Calculated properties

r2SCAN-D4//ωB97X-D3(BJ) predicts that the gas-phase electron-impact dissociative ionization Fe(C6H6)(C4H6) + e⁻ → C6H6⁺ + Fe(C4H6) + 2e⁻ (ligand: butadiene) (remark: not checked against measurements; the double hybrid and the other functionals disagree) has a thermochemical threshold energy at 0 K of 11.37 eV.
rev-vdW-DF2 on r2SCAN+rVV10 geometries gives the reaction Ti-O + HCl → Ti-Cl + H-O of one molecule with one Ti-O bond in vitreous SrTiO3 (on average for 3 bonds taken as representative) (remark: the same calculation in r2SCAN+rVV10 missed its lab check on reaction energies; a learned potential made the glass; the search is unsure in glasses with a metal; at some sites the attacked bond doesn't fully break; at some sites it includes a lasting rearrangement of the glass) a reaction energy (from the free gas and the empty glass, negative if favourable) of 0.29 eV.
G0W0@ωB97X-D3(BJ)//ωB97X-D3(BJ) gives gaseous InMe(O2CH) (name: (formato)(methyl)indium) (remark: not checked against measurements) a binding energy of occupied level 1 (counted from the highest, with levels of like energy grouped) of 8.0 eV, a binding energy of occupied level 2 (counted from the highest, with levels of like energy grouped) of 10.2 eV, a binding energy of occupied level 3 (counted from the highest, with levels of like energy grouped) of 10.9 eV, a binding energy of occupied level 4 (counted from the highest, with levels of like energy grouped) of 11.3 eV, a binding energy of occupied level 5 (counted from the highest, with levels of like energy grouped) of 13.0 eV and a binding energy of occupied level 6 (counted from the highest, with levels of like energy grouped) of 13.5 eV.
RPBE//rev-vdW-DF2 predicts that MoOCl4 adsorbed on Mo(321) precovered with 7.2 CO per nm² (1.11 nm² cell) (remark: the same calculation in rev-vdW-DF2 missed its lab check on clean surfaces; the layer rearranges into a higher form than its reference, and a lower one may exist; it may split as it lands) has an adsorption energy (negative if bound) of -2.26 eV and a change in adsorption energy from the clean surface (positive if weaker) of 2.39 eV.
HSE06 ΔSCF on r2SCAN geometries gives Al on B's site next to Be on B's site in h-BN (P63/mmc) (at the measured lattice, charge -1, atom: N with 2 B at 1.44 to 1.67 Å, 1 Be at 1.62 Å and 1 Al at 1.77 Å, part of the defect) (remark: such values missed their lab check) a core-level N 1s binding-energy shift (relative to the perfect crystal) of -1.90 eV.
LAK on r2SCAN geometries gives a Ga atom (with a share of the trapped electrons; neighbours O at 1.87, 1.87 and 1.94 Å; nearest metal Ga at 2.39 Å; 1.63 Å from the defect) at an O vacancy with one H 2.2 Å away (charge -1; as H on metal; the missing O was bonded to 2 Ga and 1 Zn; the metals nearest to the vacant site are Ga at 1.6 Å, Ga at 1.7 Å, Zn at 2.4 Å, Ga at 3.0 Å and Ga at 3.1 Å) in non-crystalline Ga-Zn oxide of metal composition Ga:Zn = 5:1 (remark: such values missed their lab check; a learned potential made the glass; metals trap two of the electrons) a quadrupole coupling C_Q of ⁷¹Ga of -22.3 MHz and a field-gradient asymmetry η of 0.79.
rev-vdW-DF2 gives CH3OH on acac-precovered Ir(211) (1.6 acac/nm²) (1.82 nm² cell, acac: acetylacetonate) (remark: this method missed its lab check on clean surfaces; the layer has a lower arrangement that the search missed; the search may have missed a lower arrangement of the layer) an adsorption energy (negative if bound) of -1.09 eV.
transition-state theory on RPBE with PBEsol's prefactor gives a single Sn adatom at a B step (with a triangular microfacet) of Pd(111) (remark: the same calculation in r2SCAN+rVV10 missed its lab check on barriers; the slab's magnetism may be an artefact) a rate per path of hopping along the step's foot (25 °C) of 600000 s⁻¹, a rate per path of hopping along the step's foot (100 °C) of 1.2e+07 s⁻¹, a rate per path of hopping along the step's foot (250 °C) of 3.7e+08 s⁻¹ and a rate per path of hopping along the step's foot (400 °C) of 2.5e+09 s⁻¹.
r2SCAN ΔSCF on r2SCAN+rVV10 geometries gives a C atom (in C11H10Co2O5; bonded to O and Co, and to Hf of the surface) of the adsorbed product of the step CCTBA → CO* + C11H10Co2O5* (CCTBA dissociates at its Co-C bond) on HfO2(-111) (monoclinic, clean surface) (adsorbed at a surface density of 0.76 × 10¹⁴ per cm²) (remark: not checked against measurements; the product may have lower forms) an initial-state part of the C 1s shift (relative to C bonded to O and Co in gaseous CCTBA, a mean over 6 such atoms) of 0.29 eV.
ωB97M-V/SMD//B3LYP-D4 gives the fifth transition state in the aqueous cleavage of the Si-O bond of Si(OH)3-OB(OH)3⁻ (a cluster model of borosilicate glass) by HF with HCl (3 further explicit waters, etchant at 1 mol/L, its parts already together, associative path; at this point: Si-O breaks) a Si-O Wiberg bond order (bond to the leaving group) of 0.09, an intrinsic atomic orbital charge on the central Si of 1.98 e and an intrinsic atomic orbital charge on the leaving O of -0.78 e.
r2SCAN+rVV10 gives the reaction Al* + 3 F* + 3 Zn(C2H5)2(g) → Al vacancy + Al(C2H5)3(g) + 3 ZnF(C2H5)(g) at a top Al atom (originally bonded to 6 F) on α-AlF3(01-12) at its sixfold site (1.92 nm² cell) (remark: this method missed its lab check on which materials etch) an overall reaction energy per atom removed of 8.07 eV.
harmonic transition-state theory on optB88-vdW//rev-vdW-DF2 predicts that the reaction Ni(PF3)4* → Ni(PF3)3* + PF3* on the Al/Ni termination of NiAl(110) precovered by CH3 at 2.4 per nm² (in-plane cell area 1.64 nm²) (remark: the same calculation in rev-vdW-DF2 missed its lab check on clean surfaces' barriers; may be too fast, as any rise to the separated fragments isn't counted) has a log10 of the forward rate constant in s⁻¹ (200 °C) of 1.6, a log10 of the forward rate constant in s⁻¹ (300 °C) of 3.7, a log10 of the forward rate constant in s⁻¹ (400 °C) of 5.2 and a log10 of the reaction probability per collision from the gas (300 °C, if the layer doesn't block it) of -7.9.
r2SCAN+rVV10 predicts that the etch step *WBr4 + *Br → WBr5(g) (the W is an adatom, and takes Br from the terrace) on W(110) + 0.9 Br nm⁻² (terrace) (surface area of 1.13 nm² per cell) (remark: not checked against measurements; the open-shell product is less sure) has a reaction energy (to the separated products) of 7.89 eV.
LAK on r2SCAN geometries predicts that an H atom (neighbours Ga at 1.54 Å (which has 3 O); nearest O at 2.24 and 2.62 Å) at an O vacancy with one H 3.0 Å away (charge 0; as H on metal; the missing O was bonded to 2 Ga and 1 Zn; the metals nearest to the vacant site are Zn at 2.1 Å, In at 2.1 Å, In at 2.5 Å, Ga at 3.2 Å and Ga at 3.6 Å) in non-crystalline In–Ga–Zn oxide with [In]:[Ga]:[Zn] = 2:3:1 (remark: a learned potential made the glass; this form is never the stable one in HSE06) has a net s spin on the atom (in its PAW sphere) of 0.002 electrons.
HSE06 hybrid DFT gives a single oxygen vacancy near the interface between (100)-oriented orthorhombic HfO2 and the amorphous SiO2 beneath it (orthorhombic HfO2, 0.4 Å from interface 2, Hf CN = 2) (remark: one site in one model; this method missed its lab check) a transition level above valence band of orthorhombic HfO2 (+2/0) of 4.64 eV, a transition level below conduction band of orthorhombic HfO2 (+2/0) of 1.39 eV, a transition level above valence band of amorphous SiO2 (+2/0) of 5.06 eV, a transition level below conduction band of amorphous SiO2 (+2/0) of 2.41 eV, a transition level above valence band of orthorhombic HfO2 (0/-2) of 5.30 eV and a transition level below conduction band of orthorhombic HfO2 (0/-2) of 0.74 eV.
r2SCAN+rVV10 predicts that a neutral Sb atom on Si's site in 2×1-reconstructed, hydrogen-passivated silicon (001) surface under +1.5% epitaxial strain (in-plane supercell area of 2.44 nm²) (remark: this method missed its lab check; a state is metallic, and so sensitive to the k-mesh) has a segregation energy from the ninth atomic layer to the sixth atomic layer (negative if favourable) of -0.02 eV and a segregation energy from the ninth atomic layer to the top atomic layer, with that site's H gone to the gas as ½ H2 (negative if favourable) of -1.16 eV.
RPBE//rev-vdW-DF2 predicts that C–SiH2 bond scission in cyclo[C(CH3)(SiH2)CHCHCHCH]* giving (MeCp)* + SiH2* on Si-terminated HfSi(210) (lattice axes b < c < a) has an activation barrier from the adsorbed reactant of 0.02 eV.
r2SCAN+rVV10 predicts that the reaction Si-O + HCl → Si-Cl + H-O of one molecule with one Si-O bond in SiO2 glass of ordinary density modelled by the bond-switching method (in the cleavage product of an individual 1.64 Å Si–O bond chosen for a low-lying transition state, target Si bearing 4 O, departing O shared by 2 Si, bridging angle 113°) (remark: the glass is a bond-switching model) has a Bader charge of the attacked Si of 3.20 e, a Bader charge of the leaving O of -1.48 e, a Bader charge of the molecule's Cl of -0.74 e and a Bader charge of the transferred H of 0.64 e.
HSE06 hybrid DFT gives Mg on In's site next to Mo on In's site in bixbyite In2O3 (Ia-3) (charge +1, spin 1/2, on the In site with 6 O at a mean 2.18 Å and the In site with 6 O at a mean 2.19 Å, about C1 symmetry, nucleus: O with 1 Mo at 1.97 Å and 3 In at 2.27 to 2.36 Å, 1.97 Å from the atom with the most spin) a principal ¹⁷O hyperfine value (smallest in size) of 2.56 MHz, a principal ¹⁷O hyperfine value (middle in size) of 4.80 MHz, a principal ¹⁷O hyperfine value (largest in size) of -16.4 MHz and a core-polarization part of the isotropic ¹⁷O hyperfine coupling of 3.17 MHz.
r2SCAN+rVV10 gives an unsupported 6-cation-layer ZrO2 (001) slab cleaved from the antipolar Pbca phase (Miller indices referred to a 10.1 × 5.3 × 5.1 Å cell, clean surfaces, 2 Gd substituting for Zr and 1 O vacancy per 53 Å² cell, dopants in the central layers) (remark: not checked against measurements; the doped film is only metastable) a mean change on doping in the bond vectors of cation layer 1 (counted from the surface, mean of both faces) of 0.23 Å, a mean change on doping in the bond vectors of cation layer 2 (counted from the surface, mean of both faces) of 0.20 Å and a mean change on doping in the bond vectors of cation layer 3 (counted from the surface, mean of both faces) of 0.29 Å.
r2SCAN+rVV10 predicts that the band of the antisymmetric C-H stretch of CH2 bonded to two C (one mode per cell) at the reacting site after the step Ru(chd)(CO)3 → Ru(chd)(CO)2* + CO (chd = 1,3-cyclohexadiene) on hydroxyl-covered (0001) face of alpha-Al2O3 with 15.3 bridged OH groups/nm² (in-plane cell area of 1.4 nm²) (remark: the product may have lower forms) has a mean length of the stretching bonds of 1.094 Å and a Cartesian force constant between the bond's two atoms (along the bond) of 29.4 eV/Å².
rev-vdW-DF2 gives atomic phosphorus on Ru(10-10) (phosphorus coverage of 1.4 nm⁻², most stable position) a vibrational frequency of P in the fixed host (lowest of three modes) of 163 cm⁻¹, a vibrational frequency of P in the fixed host (middle of three modes) of 207 cm⁻¹ and a vibrational frequency of P in the fixed host (highest of three modes) of 332 cm⁻¹.
LAK on r2SCAN geometries predicts that an In atom (bonded to 6 O; 2.41 Å from the defect) at interstitial H (charge +1; as a hydroxyl; nearest metals In at 2.4 Å, In at 2.6 Å, In at 2.6 Å, In at 2.8 Å and In at 2.9 Å) in non-crystalline In-Ga oxide of metal composition In:Ga = 3:1 (remark: such values missed their lab check, which had only other elements; a learned potential made the glass) has a quadrupole coupling C_Q of ¹¹⁵In of -147 MHz.
r2SCAN meta-GGA gives a potassium dopant on a molybdenum site in MoN (Pnma, No. 62) a Bader charge of K of 0.61 e, a magnetic moment of K of 0 μB, a relaxation volume of 7.5 Å³, a shortest K-N distance of 2.32 Å and a shortest K-Mo distance of 2.79 Å.
r2SCAN meta-GGA gives a sulfur dopant on an antimony site in zinc blende GaSb (F-43m, No. 216) (q = +1) a Bader charge of Ga (mean over 2 atoms 2.5 Å from the defect's centre) of 0.47 e, a Bader charge of Ga (mean over 2 atoms 2.6 Å from the defect's centre) of 0.47 e and a Bader charge of Sb (mean over 11 atoms 4.3 Å from the defect's centre) of -0.31 e.
optB88-vdW//rev-vdW-DF2 gives the bond-breaking step that turns adsorbed SiCl4 into adsorbed SiCl3 plus chlorine adatom on Si/Ti-terminated Ti5Si3(0001) (remark: the same calculation in rev-vdW-DF2 missed its lab check; the program warned about an electronic state; the barrier may be too low, as DFT didn't follow the whole path) an activation barrier from the adsorbed reactant of 0.00 eV and an energy of the transition state relative to the gas-phase reactant of -2.34 eV.
r2SCAN meta-GGA predicts that a zinc substitutional paired with fluorine in an interstitial position in diamond cubic Si (energetically preferred configuration in each charge state) has a relaxation volume (charge -1, Fermi level at the valence band top) of 14.6 Å³, a relaxation volume (charge -1, Fermi level at the conduction band bottom) of 17.4 Å³, a slope of the formation energy with tensile biaxial strain in the (001) plane (charge -1, Fermi level at the valence band top, minimum over orientations) of -121 meV/%, a slope of the formation energy with tensile biaxial strain in the (001) plane (charge -1, Fermi level at the valence band top, maximum over orientations) of -107 meV/%, a slope of the formation energy with tensile strain under uniaxial stress along [110] (charge -1, Fermi level at the valence band top, minimum over orientations) of -96 meV/% and a slope of the formation energy with tensile strain under uniaxial stress along [110] (charge -1, Fermi level at the valence band top, maximum over orientations) of -19 meV/%.
HISS gives H_i in the interfacial region of SiO2 on Si(001) (depth of 0.4 Å in amorphous SiO2 from interface 1, 1 O neighbor(s) in charge state +1, 1 Si neighbor(s) in charge state -1) (remark: one site in one model; the same calculation in HSE06 missed its lab check) a transition level above valence band of Si (+1/-1) of 1.07 eV.
r2SCAN meta-GGA predicts that an O atom (bonded to 3 In and 1 Ga; to 3 In without the defect; 3.62 Å from the defect) at interstitial H (charge +1; as a hydroxyl; nearest metals Ga at 2.3 Å, Ga at 2.6 Å, In at 2.7 Å, Zn at 3.2 Å and In at 3.2 Å) in amorphous In-Ga-Zn oxide (In:Ga:Zn = 4:1:1) (remark: such values missed their lab check; a learned potential made the glass) has a quadrupole coupling C_Q of ¹⁷O of -1.46 MHz and a field-gradient asymmetry η of 0.68.
transition-state theory on r2SCAN+rVV10 predicts that a single Al adatom at a close-packed step of Ag(100) (remark: this method missed its lab check on barriers) has a rate per path of hopping on the terrace (25 °C) of 150 s⁻¹, a rate per path of hopping on the terrace (100 °C) of 20000 s⁻¹, a rate per path of hopping on the terrace (250 °C) of 5.6e+06 s⁻¹ and a rate per path of hopping on the terrace (400 °C) of 1.3e+08 s⁻¹.
r2SCAN+rVV10 predicts that one Y atom on a free-standing 1H-WS2 sheet with an O impurity on one S site of the upper surface (at its adsorption site for approach from above) (remark: this method missed its lab check) has a height above the sheet's mid-plane of 2.61 Å.
LAK on r2SCAN+rVV10 geometries gives 2H-WSe2 (P63/mmc) with 6.25% of the Se atoms replaced by Sb (2.0×10²¹ cm⁻³) (layered crystal in bulk form, neutral dopant superlattice, r2SCAN+rVV10 cell parameters of the undoped host, SOC excluded) (remark: not checked against measurements) a magnetic moment per dopant of 0.80 μB, a magnetic moment on Sb of 0.11 μB and a magnetic moment on Sb's neighbors of 0.25 μB.